When Gd substituting for Mo in MoP2 (Cmc21) (1 in 12) is calculated with DFT-PBEsol, the lattice constant a is 3.172 Å, the lattice constant b is 11.24 Å, the lattice constant c is 4.979 Å, the mean distance from the doped site to its 7 nearest neighbours is 2.642 Å and the change in volume per atom is 2.966 %.
When Ta5WMo6 (Immm) is calculated with DFT-r2SCAN, the lattice constant a is 4.531 Å, the lattice constant b is 6.410 Å and the lattice constant c is 13.61 Å.
We ran DFT-r2SCAN on La2Rh4AgSb3 (P-4m2) and found that its lattice constant a is 4.392 Å and its lattice constant c is 11.02 Å.
When a Cu dopant on a Fe site (Cu_Fe) (next to 8 Fe) in Mn7Fe9 (Pm-3m, cubic) (1 out of 18) is calculated with DFT-PBEsol, the lattice constant a is 5.551 Å, the mean distance from the doped site to its 8 nearest neighbours is 2.441 Å and the change in volume per atom is 0.049 %.
We ran DFT-r2SCAN on a Zn dopant on an Al site (Zn_Al) (site 2 of 2) in Hf4Nb2Al3C3 (C2/c, monoclinic) (1 out of 6) and found that its lattice constant a is 9.646 Å, its lattice constant b is 5.576 Å, its lattice constant c is 14.45 Å, its mean distance from the doped site to its 12 nearest neighbours is 3.085 Å and its change in volume per atom is 0.014 %.
We ran DFT-r2SCAN on VWMoMn (F-43m, cubic) and found that its lattice constant a is 6.040 Å.
We ran DFT-HSE06 on Cs2InCrI6 (Fm-3m, cubic) (remark: not the ground state) and found that its lattice constant a is 12.09 Å, its density is 4.489 g/cm³, its mean distance to the nearest neighbour is 3.119 Å and its shortest distance between two atoms is 2.764 Å.
When Fe3AlSi2 (P6/mmm, hexagonal) is calculated with DFT-PBEsol, the lattice constant a is 4.898 Å, the lattice constant c is 3.765 Å, the density is 5.322 g/cm³, the mean distance to the nearest neighbour is 2.370 Å and the mean distance from Al to its 6 nearest neighbours is 2.449 Å.
When a Ni dopant on a Pd site (Ni_Pd) in LaPd2F8 (C2/m, monoclinic) (1 out of 6) is calculated with DFT-r2SCAN, the lattice constant a is 7.990 Å, the lattice constant b is 7.795 Å, the lattice constant c is 5.572 Å, the mean distance from the doped site to its 4 nearest neighbours is 1.926 Å and the change in volume per atom is -2.092 %.
We ran DFT-r2SCAN on a Te dopant on a Se site (Te_Se) (next to 6 Sn) in ordered PbSn2S1.5Se1.5 (P-3m1, trigonal) (1 out of 9) and found that its lattice constant a is 4.229 Å, its lattice constant c is 20.72 Å, its mean distance from the doped site to its 6 nearest neighbours is 3.106 Å and its change in volume per atom is 1.037 %.
We ran DFT-r2SCAN on a Sn dopant on an In site (Sn_In) (next to 2 P and 2 Sb) in ordered InP0.4As0.2Sb0.4 (I-4m2, tetragonal) (1 out of 25) and found that its lattice constant a is 4.400 Å, its lattice constant c is 31.04 Å and its change in volume per atom is 0.688 %.
We ran DFT-r2SCAN on Sc2AsSb (R-3m) and found that its lattice constant a is 4.000 Å and its lattice constant c is 19.88 Å.